compound, space group, case, functional, remark, result
distorted cubic TaN(100) without adsorbates, -, "surface Ta atom (bonded to 5 N, and to N of the adsorbate; 0.6 Å below the adsorbate-free surface's top heavy atom; one of 2 alike) beside intact adsorbed SiMe2(NMe2)2, surface concentration Γ = 0.65 nm⁻²", RPBE ΔSCF on r2SCAN+rVV10 geometries, "its lab check passed, but had no case like this; the thin slab distorts; the surface is metastable, as it has a lower form; partly dissociated, with a bond stretched by over 18%; the slab is probably too thin, so it may be 0.4 eV off; its calibration, in a metal, may not carry over", "core-level Ta 4f7/2 binding energy (from the Fermi level, calibrated to one measured line) 23.70 eV"
the gas-phase dissociative electron attachment e⁻ + Ru(C2H4)(CO)4 → Ru(C2H4)(CO)3⁻ + CO, -, -, PBE0-D3(BJ)//ωB97X-D3(BJ), not checked against measurements, thermochemical threshold energy at 0 K -0.17 eV
interstitial H near the interface of Al2O3 on Al0.25Ga0.75N(0001), -, "4.6 Å into the Al0.25Ga0.75N from interface 1, the Ga face, (0001), of Al0.25Ga0.75N against Al2O3, bonded to 1 N at charge +1, bonded to 1 Al + 2 Ga at charge -1", HSE, one site in one model; its depth differs with its charge; this method missed its lab check, transition level above valence band of Al0.25Ga0.75N (+1/-1) 2.94 eV; transition level below conduction band of Al0.25Ga0.75N (+1/-1) 0.77 eV; transition level above valence band of amorphous Al2O3 (+1/-1) 3.15 eV; transition level below conduction band of amorphous Al2O3 (+1/-1) 2.29 eV
"fluorinated monoclinic HfO2(-111), with 18.3 F per nm²", -, "reaction Hf* + F* + Hhfac(g) → Hf(hfac)* + HF(g) at a top Hf atom (originally bonded to already come out onto the surface, 6.3 Å from its site, and has 6 F), in a rebuilt form of the surface, 1.31 nm² cell", RPBE//r2SCAN+rVV10, "not checked against measurements; the surface has many rebuilt forms, and lower ones may exist; the surface is metastable, as it has a lower form", reaction energy of the ligand's uptake 1.41 eV
gaseous Ir(cod)⁺, -, "singlet, cation of: (1,5-cyclooctadiene)iridium", ωB97X-D3(BJ), -, shortest Ir-C distance (center to ligand) 2.044 Å; longest Ir-C distance (center to ligand) 2.060 Å
amorphous In-Ga-Zn-O (In:Ga:Zn = 1:4:1), -, "In atom (bonded to 5 O; 3.92 Å from the defect) at interstitial H (charge +1; as a hydroxyl; nearest metals Ga at 2.4 Å, Ga at 2.5 Å, Ga at 2.6 Å, Ga at 2.6 Å and In at 2.7 Å)", r²SCAN, "such values missed their lab check, which had only other elements; a learned potential made the glass", quadrupole coupling C_Q of ¹¹⁵In -282 MHz; field-gradient asymmetry η 0.82
gas-phase dissociation MeOCH2CH2OMe → CH3OCH2CH2O + CH3, -, "parent molecule: 1,2-dimethoxyethane", B2GP-PLYP-D3(BJ)//ωB97X-D3(BJ), not checked against measurements, bond dissociation energy at 0 K 3.42 eV
"AlN(0001), with three F for every four top Al atoms", -, "Al atom (in C2H6Al; bonded to 2 C, and to 2 F of the surface) of reacted AlMe2Cl (split into C2H6Al (on Al and F) and Cl (on Al)), coverage 1.00 per nm²", r2SCAN ΔSCF on r2SCAN+rVV10 geometries, "its lab check passed, but had no case like this; the slab has an unscreened polarization field; the slab's own field lowers the top's lines by roughly 0.55 eV against the substrate's; its calibration, in a metal, may not carry over; other products may be lower", "core-level Al 2p3/2 binding energy (from the vacuum level of the adsorbate-free surface, calibrated to one measured line) 81.49 eV"
PdAl, "P213, no. 198", "random distribution of Pd on the Al sublattice, concentration 12% on the aluminum sublattice, 6.2 per 100 sites overall, frozen ions, orientationally averaged", LDA + Kubo-Greenwood on PBEsol geometries, not checked against measurements, residual resistivity 55.2 μΩ cm; residual resistivity per defect concentration 8.8 μΩ cm per % of sites
elementary step SiClI* → SiI* + Cl* on the Ru/Si-terminated (110) surface of RuSi in the CsCl structure type, -, -, RPBE//rev-vdW-DF2, not checked against measurements, reaction energy (each species adsorbed separately) 0.45 eV
cubic AlSb, -, Ru at the Al position, r2SCAN+rVV10 with HSE06 band edges, "unreliable, as a larger cell changes the relaxation energy greatly", mean phonon energy (electron capture at charge +1) 25 meV
bare Cu(111) surface, -, "ordered monolayer of the thiol C4H10S (R-SH → RS* + ½ H2, R = butyl), molecular coverage 3.64 nm⁻², 1 per periodic cell", r2SCAN+rVV10 on rev-vdW-DF2 geometries, this kind of calculation missed its lab check; without the metal adatoms that real thiolates bind; such changes were mostly too negative, change in work function on coating -1.04 eV